| Crystal | Space group | Case | Theory | WF [eV] |
|---|---|---|---|---|
| CoNiAs (10-10) surface | P-62m, #189 | 20.8 Å thin film | PBEsol | 4.88 |